First-principles data

Calculations on Pb3Cd2S5 (I4/mmm) with PBEsol yield a mean atomic volume of 23.5 Å³ per atom.

With r²SCAN, we obtain for CsRbNaYCl6 (F-43m, no. 216) a mean atomic volume of 30.4 Å³ per atom.

Calculations on MoRuIrO6 (P3m1, no. 156) (-3.6% biaxial strain in the (0001) plane) with PET-OMat-S (machine-learned potential) yield a mean atomic volume of 9.8 Å³ per atom.

Calculations on RhAgNiAl5 (P3m1, no. 156) (at 2 GPa) with PBEsol yield a mean atomic volume of 14.8 Å³ per atom.